According to HSE06@PBE, calomel (ClHg) (under biaxial strain of +2% in the (100) plane, other dimensions fixed) has a computed smallest direct gap of 3.650 eV.
According to DFT (PBEsol), ScAlO3 (C2/m) has a computed smallest direct gap of 3.970 eV.
At the DFT (PBE) level, InScSe3 (P63/mmc) shows a computed smallest direct gap of 0.271 eV.
According to DFT-LDA, rutile GeO2 (P42/mnm) (-0.75% uniaxial strain along [110]) has a computed smallest direct gap of 1.142 eV. Measurements on unstrained GeO2 (rutile, P42/mnm) find a band gap of 4.68 eV.
At the HSE06 hybrid DFT level, ScIn2AlO6 (P-6m2) (on the lattice of ScGa2AlO6) shows a computed smallest direct gap of 5.127 eV.
At the HSE06@PBE level, AlBiO6Sr2 (No. 225) (P = 6 GPa) shows a computed smallest direct gap of 2.324 eV.
At the DFT-LDA level, bixbyite In2O3 (Ia-3) shows a computed smallest direct gap of 1.016 eV. Experiment gives it a band gap of 2.8 eV (cubic, direct).
At the PW91 level, Na3SI (Pm-3m) (started as Pm-3m) shows a computed smallest direct gap of 2.494 eV.